Calculated properties

sapphire (Al₂O₃), silver substituting for aluminum, charge state -2, Ag relaxed off-center by r2SCAN meta-GGA -> displacement of Ag from the lattice site 0.52 Å